With r2SCAN+rVV10 on rescaled r2SCAN geometries, we obtain for O trapped at a vacancy of N in V2N [P-31m] (the lowest of the inequivalent N sites, O next to 6 V, including the vacancy's formation, O taken from O2 gas, removed N referred to the pure element) (remark: not checked against measurements) a solution energy E$_{sol}$ excluding zero-point energy of -0.81 eV and a solution energy E$_{sol}$ with r²SCAN ZPE of -0.76 eV.

Calculations on an extra Cr atom in hydrogenated amorphous silicon carbonitride (SiCN:H) with 39% H (charge +3, Fermi level at mid-gap, mean over cells' lowest sites) with HSE06 on r2SCAN geometries (remark: not checked against measurements; the glass is a bond-switching model; the glass settled further in some cells) yield a solution energy relative to a free chromium atom of 2.71 eV.

With HSE06 on r2SCAN geometries, we obtain for iridium interstitial in amorphous GeSe$_2$ (q = +1, E$_F$ = E$_g$/2 above the VBM, average of the lowest-energy sites of all cells) (remark: not checked against measurements; a learned potential made the glass; the guest binds to a flaw of the glass in some cells) a solution energy relative to a free iridium atom of -7.21 eV.

With RPBE on r2SCAN geometries, we obtain for platinum interstitial in amorphous Ru$_{50}$Ta$_{50}$ (starting positions at the largest voids, after relaxation, mean over sites) (remark: not checked against measurements; a learned potential made the glass) a solution energy with bulk platinum as the reference state of -0.49 eV and a saddle-point energy of the lowest-barrier hop relative to bulk Pt of 0.84 eV.

Calculations on one S atom captured by the Ti monovacancy in TiAl$_3$ [I4/mmm, No. 139] (S with 3 Ti and 9 Al neighbors, one Al leaving its site to form the antisite Al_Ti, incl. vacancy formation, μ_S from H$_2$S consumed and H$_2$ released, μ_Ti from pure Ti) with r2SCAN+rVV10 on rescaled r2SCAN geometries (remark: not checked against measurements) yield a solution energy E$_{sol}$ excluding zero-point energy of 2.15 eV and a solution energy E$_{sol}$ with r²SCAN ZPE of 2.05 eV.

With r2SCAN+rVV10 on rescaled r2SCAN geometries, we obtain for He at an interstitial site in ScAl [Pm$\bar{3}$m, No. 221] (He(g) → He at the minimum-energy site, 2 Sc in its coordination shell) (remark: not checked against measurements) a solution energy E$_{sol}$ excluding zero-point energy of 2.91 eV and a solution energy E$_{sol}$ with r²SCAN ZPE of 3.01 eV.

With r²SCAN, we obtain for a substitutional Sn impurity at the C site in Ta$_2$C [P$\bar{3}$m1, No. 164] (element-rich limits at μ$_i$ = μ$_i$(pure element) or where a vacancy formation energy reaches zero, other compounds neglected) (remark: not checked against measurements) a solution energy of Sn under Ta-rich conditions, relative to bulk Sn of 7.41 eV and a solution energy of Sn under C-rich conditions, relative to bulk Sn of 9.60 eV.

With optB86b-vdW on r2SCAN geometries, we obtain for substitutional Sc in W [Im$\bar{3}$m, No. 229] (remark: not checked against measurements) an E$_{sol}$(Sc) vs. bulk Sc of -0.03 eV.